First-principles data

formula  symmetry  system  theory  remark  result
SiAs₄Se₈  F4̄3m  As_Si  hybrid DFT (HSE06)  -  E(+1/-1) - E_VBM 0.35 eV; E_CBM - E(+1/-1) 0.68 eV
Sr2BiScO6  P21/c  Bi on Sc's site  r²SCAN with HSE06 band edges  further charges may be stable  E(+2/0) - E_VBM 2.25 eV; E_CBM - E(+2/0) 1.46 eV
YCuTe₂  P3m1  Zr_Y  DD-RSH-CAM  -  E(+1/0) - E_VBM 0.64 eV; E_CBM - E(+1/0) 0.56 eV
PtTeSe4  C2/m  interstitial Pt  r²SCAN+rVV10 with HSE06 band edges  further charges may be stable  E(+2/+1) - E_VBM 0.40 eV; E_CBM - E(+2/+1) 0.02 eV; E(+1/0) - E_VBM 0.42 eV; E_CBM - E(+1/0) 0.01 eV
thortveitite-type Y₂Si₂O₇  -  Oᵢ  DD-RSH-CAM  -  E(+2/0) - E_VBM 3.00 eV; E_CBM - E(+2/0) 5.64 eV; E(0/-2) - E_VBM 4.38 eV; E_CBM - E(0/-2) 4.25 eV
chalcopyrite CuInSe2  I-42d  interstitial Se  hybrid DFT (HSE06)  -  E(+1/0) - E_VBM 0.06 eV; E_CBM - E(+1/0) 0.80 eV
Cu₂MgGeTe₄  I4̄2m  Cr_Mg  hybrid DFT (HSE06)  -  E(0/-1) - E_VBM 0.58 eV; E_CBM - E(0/-1) 0.30 eV
ZnSnSb₂  I4̄2d  Zn_Sn  hybrid DFT (HSE06)  further charges may be stable  E(0/-1) - E_VBM 0.02 eV; E_CBM - E(0/-1) 0.56 eV; E(-1/-2) - E_VBM 0.07 eV; E_CBM - E(-1/-2) 0.51 eV